Computed values

| compound | symmetry | system | functional | remark | result |
|---|---|---|---|---|---|
| one Ru atom filling a single Si vacancy 1.9 Å beneath the Co/Si-terminated (110) facet of CoSi2 | - | - | r²SCAN+rVV10 on rescaled rev-vdW-DF2 geometries | the same calculation in rev-vdW-DF2 missed its lab check on pure metals | substitution energy (Ru taken from solid Ru, Si returned to solid Si) 1.02 eV; segregation energy (from the like site 3.8 Å deep, negative if this site is favored) 0.10 eV |
| gas-phase dissociation CuCp(CNMe) → CuCp + CNMe | - | CNMe: methyl isocyanide | PBE0-D3(BJ)//ωB97X-D3(BJ) | not checked against measurements | bond dissociation energy at 0 K 2.27 eV |
| La-Ir compound La3Ir2 | No. 148 | DFT-r2SCAN optimised crystal structure | PBEsol + Boltzmann transport with a constant mean free path | the same calculation in r2SCAN missed its lab check; the structure isn't fully relaxed | ordinary weak-field Hall coefficient at 295 K (negative if electron-like) (field along a) -3.15 ×10⁻¹⁰ m³/C; ordinary weak-field Hall coefficient at 295 K (negative if electron-like) (field along c) -11.7 ×10⁻¹⁰ m³/C; ordinary weak-field Hall coefficient at 295 K (negative if electron-like) (averaged over directions) -6.01 ×10⁻¹⁰ m³/C |
| H2S adsorbed on bare Pt(111) | - | coverage 0.94 per nm², intact | r²SCAN+rVV10 | this method missed its lab check | adsorption energy (negative if bound) -1.22 eV |
| α-quartz SiO2 | P3221 | Sc on Si's site, in its lowest form at each charge | HSE06 | not checked against measurements | transition level above valence band (0/-1) 1.43 eV; pressure coefficient of the transition level's height above the valence band (0/-1) 6 meV/GPa; pressure coefficient of the transition level's depth below the conduction band (0/-1) 99 meV/GPa |
| gas-phase ligand exchange Mo(N(CH3)2)4 + BH3 → MoH(N(CH3)2)3 + BH2N(CH3)2 | - | - | transition-state theory with Eckart tunneling on PW6B95-D3(BJ)//ωB97X-D3(BJ) | not checked against measurements; in ωB97M-V at 300 °C it's limited by collisions, so only an upper bound; needs a change of spin, so may be far slower; overstated, as the saddle lies below the reactants | log10 of the rate constant in cm³ molecule⁻¹ s⁻¹ (100 °C, singlet path, high-pressure limit) -9.2; log10 of the rate constant in cm³ molecule⁻¹ s⁻¹ (200 °C, singlet path, high-pressure limit) -9.2; log10 of the rate constant in cm³ molecule⁻¹ s⁻¹ (300 °C, singlet path, high-pressure limit) -9.1; log10 of the rate constant in cm³ molecule⁻¹ s⁻¹ (400 °C, singlet path, high-pressure limit) -9.1 |
| neutral Br atom interacting with a neutral Tc atom in vacuum | - | lowest-lying state found, measured from the free-atom dissociation limit | scalar-relativistic LDA | not checked against measurements | interaction energy (0.7 Å apart) 709.8 eV; interaction energy (0.8 Å apart) 440.1 eV; interaction energy (0.9 Å apart) 278.7 eV; interaction energy (1 Å apart) 176.5 eV; interaction energy (1.1 Å apart) 111.4 eV; interaction energy (1.2 Å apart) 69.60 eV |
| Al(CH3)F(ads) → AlF(ads) + CH3(ads) on Mo(111) | - | - | harmonic transition-state theory on RPBE//rev-vdW-DF2 | - | log10 of the forward rate constant in s⁻¹ (200 °C) 9.4; log10 of the forward rate constant in s⁻¹ (300 °C) 10.2; log10 of the forward rate constant in s⁻¹ (400 °C) 10.8; log10 of the backward rate constant in s⁻¹ (300 °C, per site at unit coverages) 10.7 |
| the third transition state in the aqueous cleavage of the Si-O bond of Si(OSiH3)2(OCH3)-OSiH3 (a cluster model of SiO2) by HF with H3O⁺ | - | 3 further explicit waters, etchant at 1 mol/L, its parts already together, associative path; at this point: Si-O breaks | ωB97M-V/SMD//B3LYP-D4 | - | Si-O Wiberg bond order (bond to the leaving group) 0.23; intrinsic atomic orbital charge on the central Si 1.94 e; intrinsic atomic orbital charge on the leaving O -0.85 e |
| indium arsenide (InAs) | - | H_As center, +2 charge state, H relaxes to an interstitial-like position next to the vacated site | r2SCAN | the host's gap nearly or wholly closes in this functional | on-site force constant of H (softest direction) 1.2 eV/Å²; on-site force constant of H (intermediate direction) 1.5 eV/Å²; on-site force constant of H (stiffest direction) 2.2 eV/Å² |
| 2H-MoSe2 (P63/mmc) with As on 2.08% of the Se sites (6.7×10²⁰ cm⁻³) | - | bulk layered crystal, periodic array of neutral dopants, at the undoped r2SCAN+rVV10 lattice, no spin-orbit coupling | HSE06 on r²SCAN+rVV10 geometries | not checked against measurements | number of free holes per dopant 1; calculated band gap of the undoped host 1.388 eV |
| Σ17 (410)[001] symmetric tilt grain boundary in fluorite NiSi2 | - | - | PBEsol | not checked against measurements; a lower structure may exist | work of separation 2.12 J/m² |
| one Mo atom on free-standing pristine monolayer GaSe | - | - | HSE06+rVV10 on r²SCAN+rVV10 geometries | not checked against measurements; the top is a crossing of two electronic states; assumes that the spin changes freely | barrier to pass through the sheet from its deepest site 2.62 eV |
| wurtzite Al0.75Sc0.25N with Y on 8.33% of the cation sites | - | (0001) film at -3% biaxial strain, one quasi-random Al32Sc12Y4N48 cell | r2SCAN | the same calculation in r2SCAN+rVV10 missed its lab check | optical permittivity perpendicular to c 5.01; optical permittivity along c 5.16 |
| gaseous SiH3OH | - | - | PBE0-D3(BJ) | - | dipole moment 1.28 D; HOMO energy -8.76 eV; calculated HOMO-LUMO gap 8.26 eV; zero-point energy 100.8 kJ/mol; standard entropy at 298 K 258 J/(mol K) |
| the reaction CHNH* → CH* + NH* on Si-terminated hexagonal MoSi2(10-11) | - | - | r²SCAN+rVV10//rev-vdW-DF2 | not checked against measurements | reaction energy (each species adsorbed separately) -0.46 eV |
| L21 AlPd2Zr | - | - | r²SCAN + SOC | not checked against measurements; the lattice has imaginary phonons at 295 K in one or more functionals | ballistic conductance per area (across the (001) plane) 0.597 ×10¹⁵ S/m²; ballistic conductance per area (across the (110) plane) 0.662 ×10¹⁵ S/m²; ballistic conductance per area (across the (111) plane) 0.711 ×10¹⁵ S/m²; ballistic conductance per area (mean over all planes) 0.665 ×10¹⁵ S/m² |
| aluminum nitride (AlN) | - | Ge_N center, charge +1, spin 1, about Cs symmetry, nucleus: Al with 4 N at 1.86 to 2.28 Å and 1 Ge at 2.42 Å, 2.42 Å from the atom with the most spin | HSE06 | the isotropic part lacks core polarization | isotropic ²⁷Al hyperfine coupling a -5.89 MHz; axial ²⁷Al hyperfine coupling b (A∥ = a + 2b) 6.82 MHz |
| H2 adsorbed on hydroxylated β-Ga2O3(010) with 5.8 terminal OH and 5.8 bridging OH per nm² | - | adsorbed as the whole molecule, 0.73 per square nanometre | rev-vdW-DF2//r²SCAN+rVV10 | not checked against measurements | adsorption energy (negative if bound) -0.08 eV |
| gas-phase reaction Al(CH3)Br2 → AlBr2 + CH3 | - | - | a collision-limit estimate on PBE0-D3(BJ) with Lindemann falloff | not checked against measurements | log10 of an upper bound on the rate constant in s⁻¹ (300 °C, in 100 Pa of N2) -12.5 |
| RuTi | Pm-3m | W migration by the vacancy mechanism, on Ru's site, paired with a vacancy of Ru, rich limits set by the pure elements or spontaneous vacancies, ignoring other compounds | RPBE on r²SCAN geometries | the same calculation in r2SCAN missed its lab check; an upper bound; diffusion in real samples may be far faster | activation energy of diffusion with equilibrium vacancies (Ru-rich) 6.52 eV; activation energy of diffusion with equilibrium vacancies (Ti-rich) 5.04 eV |
| reaction Cu(hfac)(vtms)* → Cu(vtms)* + hfac* on Al-terminated θ-CuAl2(001) precovered with 21.9 Cu per nm² | - | 1.83 nm² cell, hfac: hexafluoroacetylacetonate, vtms: vinyltrimethylsilane, SiC5H12 | harmonic transition-state theory on r²SCAN+rVV10//rev-vdW-DF2 | the same calculation in rev-vdW-DF2 missed its lab check on clean surfaces' barriers; the surface itself rearranges; the layer rearranges into a lower form than its reference; it may split as it lands; the saddle has no imaginary mode on a rigid slab; counts from the reactant's rearranged layer; the layer is metastable; may be too fast, as any rise to the separated fragments isn't counted | log10 of the forward rate constant in s⁻¹ (200 °C) 10.6; log10 of the forward rate constant in s⁻¹ (300 °C) 10.9; log10 of the forward rate constant in s⁻¹ (400 °C) 11.1 |
| Ta(NtBu)(NEt2)3 adsorbed on bare NiSi(010), in the setting Pnma, whose b is the shortest axis | - | coverage 0.44 per nm², intact | vdW-DF2 | the slab relaxes otherwise than in r2SCAN+rVV10; the thin slab distorts; the surface is metastable, as it has a lower form | shortest bond from adsorbate N to surface Si 2.13 Å |
| unsupported (011) nanosheet comprising 8 cationic layers of orthorhombic Pca21-ZrO2 | - | polar c axis, coverage of 3 NH3 per 38 Å² on each face | r²SCAN+rVV10 | not checked against measurements; it may have no barrier to the lower form; only metastable | effective coordination number in cation layer 7 (counted from the polarization's positive face) 6.6; effective coordination number in cation layer 8 (counted from the polarization's positive face) 6.7 |